First-principles data

DFT (PBEsol) predicts that SnGeO$_4$ (No. 31) (under uniaxial strain of +3% in the [100] direction) has a direction-averaged hole mass m$_h$ (harmonic mean) of 1.430 m_0, an E$_{strained}$ − E$_{unstrained}$ of 8.748 meV atom⁻¹ and an applied uniaxial stress (σ > 0 for tension) of 8.619 GPa.

r2SCAN+rVV10 predicts that Sb$_2$STe$_2$ (No. 160) has a direction-averaged hole mass m$_h$ (harmonic mean) of 0.603 m_0, a G$_{VRH}$ of 12.85 GPa, an E$_{Hill}$ of 34.40 GPa, an elastic stiffness constant C$_{11}$ of 67.40 GPa and an elastic stiffness constant C$_{12}$ of 42.87 GPa.

DFT (PBE) gives SnSi$_5$C$_6$ (No. 156) (ε = +3% along [11$\bar{2}$0], all other strain components zero) a direction-averaged hole mass m$_h$ (harmonic mean) of 0.619 m_0.

DFT (PBEsol) predicts that HfGe$_2$TiO$_8$ (No. 12) ((010)-plane biaxial strain: -1%) has a direction-averaged hole mass m$_h$ (harmonic mean) of 1.669 m_0, an E$_{strained}$ − E$_{unstrained}$ of 2.834 meV atom⁻¹ and a mean in-plane stress σ$_∥$ (positive = tensile) of -4.055 GPa.

DFT (PBEsol) gives MgCdSn$_2$O$_6$ (No. 31) (remark: doubtful) a direction-averaged hole mass m$_h$ (harmonic mean) of 2.248 m_0.

r2SCAN meta-GGA predicts that FeGa$_3$ (No. 136) (+2% biaxial strain in (001), no Poisson relaxation) has a direction-averaged hole mass m$_h$ (harmonic mean) of 1.691 m_0, an E$_{strained}$ − E$_{unstrained}$ of 10.37 meV atom⁻¹ and a mean in-plane stress σ$_∥$ (positive = tensile) of 5.293 GPa.

GLLB-SC predicts that TiO$_2$ (No. 227) (-2.25% biaxial strain in (110), no Poisson relaxation) (remark: doubtful) has a direction-averaged hole mass m$_h$ (harmonic mean) of 1.637 m_0. In the lab, unstrained TiO2 (anatase, I41/amd) shows a hole mass of 0.8 m_e (298 K).

DFT (PBE) predicts that a 2D sheet of MoS$_2$ (in-plane strain: +3%, biaxial) has a direction-averaged hole mass m$_h$ (harmonic mean) of 1.715 m_0, an E$_{strained}$ − E$_{unstrained}$ of 25.20 meV atom⁻¹ and a mean in-plane stress (σ$_{xx}$ + σ$_{yy}$)/2 (negative in compression) of 4.402 N/m.

WC predicts that GeHf$_3$O$_8$ (No. 5) (+3.38% shear deformation between [001] and [010]) (remark: doubtful) has a direction-averaged hole mass m$_h$ (harmonic mean) of 1.998 m_0.

DFT (PBEsol) predicts that Na$_2$LaYO$_4$ (No. 12) has a direction-averaged hole mass m$_h$ (harmonic mean) of 1.422 m_0.

LAK predicts that ScIn$_3$O$_6$ (No. 146) (remark: doubtful) has a direction-averaged hole mass m$_h$ (harmonic mean) of 2.048 m_0.

DFT (PBE) predicts that SiO$_2$ (No. 74) (remark: doubtful) has a direction-averaged hole mass m$_h$ (harmonic mean) of 1.931 m_0.

DFT (PBEsol) gives ScGa$_2$Al$_2$N$_5$ (No. 2) a direction-averaged hole mass m$_h$ (harmonic mean) of 0.683 m_0.

DFT (PBEsol) predicts that GaAl4P5 (Imm2) (at 0.5 GPa) has a direction-averaged hole mass m$_h$ (harmonic mean) of 0.318 m_0.

DFT (PBEsol) gives InGa2P3 (Cm) (+2.25% uniaxial strain along [100], other dimensions held) a direction-averaged hole mass m$_h$ (harmonic mean) of 0.211 m_0, an E$_{strained}$ − E$_{unstrained}$ of 4.519 meV atom⁻¹ and an applied uniaxial stress (σ > 0 for tension) of 3.047 GPa.

SCAN gives Hf$_3$SSe$_5$ (No. 146) (+1% biaxial strain in (0001), no Poisson relaxation) a direction-averaged hole mass m$_h$ (harmonic mean) of 0.619 m_0.

DFT (PBE) predicts that Na$_2$La$_2$Si$_3$O$_{10}$ (No. 139) ((001)-plane biaxial strain: -2.4%) has a direction-averaged hole mass m$_h$ (harmonic mean) of 1.179 m_0.

r2SCAN meta-GGA gives CsMnCl$_3$ (No. 166) (remark: not the ground state; doubtful) a direction-averaged hole mass m$_h$ (harmonic mean) of 1.462 m_0.

r2SCAN meta-GGA gives MnZrO3 (R3c) (remark: not the ground state; doubtful) a direction-averaged hole mass m$_h$ (harmonic mean) of 2.592 m_0.

r2SCAN meta-GGA gives CsCaBr$_3$ (No. 194) a direction-averaged hole mass m$_h$ (harmonic mean) of 1.590 m_0.

LAK gives KYS$_2$ (No. 166) (under uniaxial strain of +1.5% in the [11$\bar{2}$0] direction) a direction-averaged hole mass m$_h$ (harmonic mean) of 0.662 m_0.

PBE+D3 predicts that MgZn2Se3 (Imm2) has a direction-averaged hole mass m$_h$ (harmonic mean) of 0.312 m_0.

PBE+D3 predicts that Ca2OF2 (Cmmm) (at 1.5 GPa) (remark: doubtful) has a direction-averaged hole mass m$_h$ (harmonic mean) of 2.653 m_0.

r2SCAN+rVV10 predicts that LiAgCl$_2$ (No. 166) (ε = -3% along [0001], all other strain components zero) has a direction-averaged hole mass m$_h$ (harmonic mean) of 0.999 m_0, an E$_{strained}$ − E$_{unstrained}$ of 4.322 meV atom⁻¹ and an applied uniaxial stress (σ > 0 for tension) of -2.255 GPa.